Simulation summary

Crystal	Symmetry	Case	Theory	Result
Ta2W3Mo2	R-3m	-	PET-MAD-S 1.6 (machine-learned potential)	formation energy from the elements -0.11 eV/atom
cubic NbO	Pm-3m, cubic	-0.75% uniaxial strain along [111]	PBEsol+DMFT	largest long-lived d-shell local moment in the paramagnetic state 0.119 Bohr magnetons; largest instantaneous d-shell magnetic moment 1.582 Bohr magnetons; quasiparticle mass renormalization 1.132
CSe2	Cmce	at 3 GPa	r2SCAN meta-GGA	electron effective mass 0.72 m_0
tetragonal MnAl	P4/mmm, tetragonal	-1.5% uniaxial strain along [110]	WC	net spin moment 1.12 μB/atom
tetragonal SrCaCu2F8	I422, tetragonal	-	r2SCAN meta-GGA	crystallographic density Dx 4.228 g/cm^3; average distance from each atom to its closest neighbor 1.984 Å; unit cell dimension a 5.534 Å; c-axis length 10.44 Å; average Cu-site bond length (4 nearest neighbors) 1.897 Å
cubic SrSiS3	Pm-3m, cubic	-	GGA-PBEsol	density of states within about 0.2 eV of the Fermi energy 0.379 states/eV per atom; shear modulus (VRH average) 42.42 GPa; Young's modulus E in the Hill approximation 107.6 GPa; elastic constant C11 131.9 GPa; elastic constant C12 50.02 GPa; elastic constant C44 43.45 GPa
tetragonal La2LuScGa4	P4/mmm, tetragonal	-	mTASK	theoretical band-gap energy 0.00 eV
orthorhombic Pd2Pt4Ge3	Amm2, orthorhombic	+2% uniaxial strain along [010]	PET-OMat-S (machine-learned potential)	cell volume per atom 15.8 Å³ per atom